With one-shot HSE06 on r²SCAN+rVV10 orbitals and geometries, we obtain for a slab model of the orthorhombic Pca21 HfO2 (001) surface (free-standing, 6 cation layers) (bulk polarization along c, 1×2 supercell, OH⁻ on the positive termination and H⁺ on the negative one, each at a coverage of 1 per 52 Å² cell) (remark: this method missed its lab check; sensitive to the arrangement of H; the k-mesh can miss a band edge) an IP (bulk VBM, P⁺ surface) of 8.93 eV and an E_vac − E_VBM(bulk) at the negative polar surface of 8.17 eV. Calculations on a Zn atom (bonded to 4 O; 3.42 Å from the defect) at an O vacancy (charge +2; the missing O was bonded to 1 In, 1 Ga and 1 Zn; nearest metals Zn at 2.2 Å, Ga at 3.0 Å, Zn at 3.4 Å, In at 3.4 Å and Zn at 3.4 Å) in reduced-density amorphous InGaZnO4 (ρ = 5.24 g cm⁻³) with HSE06 on r²SCAN geometries (remark: such values missed their lab check; a learned potential made the glass; the structure isn't a minimum in HSE06; includes a lasting rearrangement of the glass) yield a nuclear quadrupole coupling constant C_Q of ⁶⁷Zn of 27.4 MHz. With optB88-vdW//r²SCAN+rVV10, we obtain for the reaction Ta(NtBu)(NMe2)3 → Ta(NtBu)(NMe2)2* + NMe2* (Ta(NtBu)(NMe2)3 = (tert-butylimido)tris(dimethylamido)tantalum) at a full inhibitor layer of (dimethylamino)trimethylsilane (bound by SiMe3(NMe2) → SiC5H14N* + ½ H2; 1.9 per nm²) on clean (0001) facet of Ru (1.57 nm² supercell) (remark: not checked against measurements; from a constrained structure, not a true saddle; the inhibitors move aside, over an unknown barrier) a saddle-point energy relative to the isolated reactants of 1.39 eV, an E_TS − E_IS, with the adsorbed state as initial state (IS) of 2.05 eV and a shift of the transition-state energy by the inhibitor, inhibited less uninhibited surface, each at its best site of 4.32 eV. Calculations on the dissociation of adsorbed cyclo[C(CH2CH3)(SiI)CHCHCHCH] into adsorbed EtCp and SiI on the Ni/Si-terminated (111) surface of NiSi with rev-vdW-DF2 (remark: not checked against measurements) yield an energy of reaction with all species adsorbed separately of -1.00 eV. Calculations on a C atom (in C12H13Ru; bonded to 2 C and Ru, and to Ru of the surface) of reacted (benzene)(1,3-cyclohexadiene)ruthenium (split into C12H13Ru (on Al and Ru) and H (on Ru)) on clean RuAl(110) surface (at a coverage of 1.00/nm²) with RPBE ΔSCF on r²SCAN+rVV10 geometries (remark: not checked against measurements; other products may be lower) yield a core-level C 1s binding-energy shift (relative to C bonded to H, 2 C and Ru in gaseous Ru(C6H6)(chd), 1.42, 1.43 and 2.13 Å from its heavy neighbours, after adding the adsorbate-free surface's work function) of -0.88 eV. With optB88-vdW//rev-vdW-DF2, we obtain for an adlayer of NO on Al-terminated Al3Ti(110) (1.4 nm² cell) (remark: not checked against measurements; the surface itself rearranges; at best metastable in rev-vdW-DF2) an average adsorption energy per adsorbate at a coverage of 2.9 nm⁻² (negative if bound) of -3.16 eV and an average adsorption energy per adsorbate at a coverage of 5.7 nm⁻² (negative if bound) of -2.86 eV. With r2SCAN, we obtain for Mn at the Rh(111)/TiN(111) coincidence interface with Ti-terminated TiN (solute coverage 1 atom per 1.00 nm², 16:13 coincidence cell, 13.9° rotation, TiN strained -0.4% and -0.4%) (remark: this method missed its lab check; an idealized interface, with no sites tried inside the TiN; the conductor would break within itself first) a change in Griffith work of interfacial separation per solute atom (Rice-Wang, negative if embrittling), solute on the TiN fracture surface of 1.28 eV and a ΔW_sep (solute on the TiN fracture surface) of 0.20 J/m². With r²SCAN-D4/SMD//B3LYP-D4, we obtain for silicon nitride Si-N scission by HF2⁻ with NH4⁺ (aqueous, cluster model Si(NH2)3-N(SiH3)2) (associative reaction path, 1 M etchant as a preformed complex, 3 added explicit waters) (remark: this method missed its lab check; the change with temperature is unreliable; probably overstates the barrier, as another protonated group would leave first; a lower path may exist; ωB97M-V's Si-N barriers are far below those from measured etch rates) a log10 of the per-bond transition state theory rate in s⁻¹ at 80 °C with 1 M preformed etchant complex of -1.1. Calculations on the reaction SiH2CH3* → SiH2* + CH3* (decomposition of an adsorbed fragment; the group's CH3 moves to a surface Si atom that is bonded to its site, and its Si atom bonds to a surface Si atom that is bonded to its site) at neighbouring atoms of two dimers in one row (Si-SiH2CH3 and Si-H) on Si(001)-(2×1) with no spectator adsorbates around the reaction site (2.36 nm² surface cell) with r²SCAN+rVV10 (remark: not checked against measurements; a bare dimer is flat rather than buckled in some state) yield a Δ_rE of -0.17 eV and a ΔE to the best-site product found of -0.93 eV. Calculations on the reaction Si-O + HBr → Si-Br + H-O of one molecule with one Si-O bond in OSG network (SiCOH) of composition Si22C22O33H66 with as many CH3 groups as silicon atoms (at one 1.65 Å bond picked for a low product, with the attacked Si bonded to 3 O and 1 C, and the leaving O to 2 Si at an angle of 128° to the bond, in the product) with r²SCAN+rVV10 (remark: the glass is a bond-switching model) yield a distance between the attacked Si and the leaving O of 3.79 angstrom, a separation between the Si under attack and the incoming molecule's Br of 2.25 angstrom, a d(Br_molecule–H_transferred) of 2.61 angstrom and a d(O_leaving–H_transferred) of 0.97 angstrom. Calculations on rutile TiO2 ((110) film strained 50% of the way to the lattice of IrO2, space group Cmm2, the ideal rutile cell's axes a ≤ b) with LDA (remark: not checked against measurements; the cell is polar, so this may be a frozen ferroelectric's response; undoped rutile TiO2 comes out much too soft) yield an ionic polarisation (point-charge model, formal valences) of 21.1 μC/cm². With r²SCAN + a Boltzmann size-effect model, we obtain for Ni5Al3 (space group Cmmm) (top surface (001), transport within that plane at right angles to [110], monocrystalline, completely diffuse boundary scattering, cell chosen with a < b) (remark: not checked against measurements; its bulk resistivity comes from a calculation that missed its lab check) a thin-film resistivity at 295 K and 5 nm thickness of 29.8 micro-ohm cm, a thin-film resistivity at 295 K and 10 nm thickness of 22.1 micro-ohm cm and a thin-film resistivity at 295 K and 20 nm thickness of 18.0 micro-ohm cm. With HSE06, we obtain for H(i) in rhombohedral Sb2Te3 (remark: a lower state may be missing; a charge may not be stable; a further charge may be stable; this method missed its lab check) an upper limit of the stable charge-state range of 1 e and a lower limit of the stable charge states of -1 e. Calculations on the bond-breaking step that turns adsorbed CH3C into adsorbed CH2C plus hydrogen adatom on Si/Ti-terminated Ti5Si3(0001) with optB88-vdW//rev-vdW-DF2 (remark: the same calculation in rev-vdW-DF2 missed its lab check; the program warned about an electronic state; the barrier may be too low, as DFT didn't follow the whole path) yield an activation barrier relative to the adsorbed reactant of 0.83 eV. With PBEsol + Boltzmann transport with electron-phonon scattering, we obtain for TlS (space group R-3m) (remark: the same calculation in r2SCAN missed its lab check on Hall coefficients for a constant mean free path; without dispersion, so weakly bound layers or chains may lie too far apart; it has a gap, or nearly one, in some functional, so may be no metal; so anisotropic that a polycrystal's value can lie far from the mean) an ordinary Hall coefficient R_0 at 295 K in a weak field parallel to a (negative for electron-like carriers) of -36.0 ×10⁻¹⁰ m³/C, an ordinary Hall resistivity per unit field ρ_H/B at 295 K for weak B along c (negative for electron-like conduction) of -22.9 ×10⁻¹⁰ m³/C, a direction-averaged initial slope dρ_H/dB of the ordinary Hall resistivity at 295 K (negative if electron-like) of -31.6 ×10⁻¹⁰ m³/C and a phonon-limited μ_H at 295 K (from directional averages) of 43 cm2/V·s. Calculations on the etch step (*O)SiF3 + HCl(g) → *OH + SiClF3(g) (HCl breaking the last Si-O back bond; once the site has reacted with 1 HF) on amorphous SiO2 surface with 4.1 OH nm⁻² (bonded neighbors of one Si in the initial state: F (1.56 Å), F (1.57 Å), F (1.57 Å), O (1.59 Å), lateral cell area 1.45 nm²) with rev-vdW-DF2//r²SCAN+rVV10 (remark: not checked against measurements; one patch of a glass that a learned potential made; one site of one small amorphous model; the surface is metastable, as it has a lower form) yield a ΔE_ads before reaction (negative if bound) of -0.32 eV, a net reaction energy including product desorption, relative to the separated reactants of 0.33 eV, a reaction energy from the separated reactants to the separated products, at the best site found of 0.29 eV, a reaction energy before product desorption, relative to the separated reactants of 0.05 eV and a desorption energy of the volatile product of 0.29 eV.